First-principles data

## B1 silver chloride, (001)-oriented surface, 5.4 Å film
PBEsol results
electron affinity (EA): 4.5 eV
experiment: AgCl (Fm-3m): electron affinity = 3 eV

## trigonal alumina (P3_121), (0001)-oriented surface, 5.5 Å film
HSE06@PBE results
electron affinity (EA): 3.0 eV
experiment: Al2O3 (phase not stated): electron affinity = 1.92 eV

## rutile tin dioxide, (001)-oriented surface, 8.1 Å film
r²SCAN results
electron affinity (EA): 5.9 eV
experiment: SnO2 (P42/mnm): electron affinity = 4.3 eV

## rhombohedral Zn2PBr (R3m), nanosheet, 1 layer
PBE+D2 results
remark: doubtful
electron affinity (EA): 3.7 eV

## orthorhombic calcium iodide (Pnnm), (001)-oriented surface, 9.1 Å film
r²SCAN results
electron affinity (EA): 2.2 eV

## monoclinic ordered Ga0.25Al0.75P0.25As0.75 (Cm), (010)-oriented surface, 8.0 Å film
HSE06@PBE results
electron affinity (EA): 3.9 eV

## orthorhombic ordered Cd0.5Hg0.5S (Pmn2_1), (110)-oriented surface, 14.6 Å film
PBE+D3(BJ) results
electron affinity (EA): 4.8 eV

## PtS2 (P-3m1), sheet, 4 layers
HSE03 results
electron affinity (EA): 4.9 eV

## monoclinic ordered NaCl0.6Br0.4 (C2/m), (100)-oriented surface, 13.6 Å film
BLYP results
electron affinity (EA): 1.2 eV

## thortveitite-type manganese pyrovanadate, (010)-oriented surface, 12.8 Å film
r²SCAN results
electron affinity (EA): 4.5 eV
experiment: Mn2V2O7 (phase not stated): electron affinity = 3.9 eV (intrinsically n-doped film, UPS and optical gap)

## Sn2S3Se, neutral Se-on-S antisite (site 1 of 3) in a sheet, 36-atom cell
revPBE results
electron affinity (EA): 5.1 eV

## stishovite (silica), (001)-oriented surface, 4.0 Å film
PBE results
electron affinity (EA): 5.1 eV
experiment: SiO2 (amorphous): electron affinity = 0.9 eV (298 K)

## zircon-type ZrSiO4, (110)-oriented surface, 4.7 Å film
PBE results
electron affinity (EA): 3.8 eV

## hexagonal Mo3KS3 (P6_3/m), (0001)-oriented surface, 4.4 Å film
HSE06 results
electron affinity (EA): 3.7 eV

## trigonal TiHgN2 (P3m1), (11-20)-oriented surface, 6.9 Å film
LDA results
electron affinity (EA): 3.5 eV

## titanium dioxide, slab cut parallel to the (001) plane, about 9 Å thick, with S for the outermost O
TPSS results
electron affinity (EA): 5.2 eV